DFT results

r²SCAN on HSE06 geometries predicts that an Ag-for-Si substitution in zinc-blende Si0.5Ge0.5 [F-43m] (ordered alloy, q = 0, S = 1/2, near-Cs symmetry) (remark: not the lowest state that a search found; not HSE06's ground state; may be spin-contaminated; sensitive to the k-mesh) has a net spin on all the Ag atoms of 0.13 electrons, a net spin on all the Ge atoms of 0.60 electrons and a net spin on all the Si atoms of 0.27 electrons.
PBEsol on HSE06 geometries predicts that an Ag-for-Ga substitution in GaAs (defect charge -1, electron spin 1/2, point symmetry ~C1) (remark: sensitive to the k-mesh) has a net spin on all the Ag atoms of 0.11 electrons, a net spin on all the As atoms of 0.74 electrons and a net spin on all the Ga atoms of 0.15 electrons.